DFT results

Mn (Im-3m)
functional: r²SCAN
Weiss constant θ: -1830 K